When trigonal Al<sub>2</sub>InN<sub>3</sub> in P3m1, no. 156 is calculated with PBE, the formation energy is -0.75 eV per atom. We ran PBE+D3(BJ) on monoclinic Bi<sub>3</sub>SbSe<sub>3</sub>Te<sub>3</sub> in Cm, no. 8 and found that its formation energy is -0.28 eV per atom. When triclinic Hf<sub>4</sub>OS<sub>7</sub> in P1, no. 1 is calculated with PBE (remark: doubtful: it includes the strain energy of another functional's geometry), the formation energy is -1.64 eV per atom. We ran PBEsol on orthorhombic CuInO<sub>4</sub>Sn in Imma, no. 74 and found that its formation energy is -1.24 eV per atom. We ran PBE on tetragonal BaO<sub>6</sub>SnSrTi in I-4, no. 82 (remark: doubtful: it includes the strain energy of another functional's geometry) and found that its formation energy is -2.62 eV per atom. We ran PBE on KInS2 in I-42d (remark: doubtful: it includes the strain energy of another functional's geometry) and found that its formation energy is -0.94 eV per atom. When monoclinic Se<sub>2</sub>Te<sub>2</sub>TiZr in Pm, no. 6 is calculated with PET-MAD-S 1.6 (machine-learned potential) (remark: doubtful: it includes the strain energy of another functional's geometry), the formation energy is -1.15 eV per atom. When IrSbS in Pmn21 is calculated with LAK (remark: doubtful: it includes the strain energy of another functional's geometry), the formation energy is -0.53 eV per atom.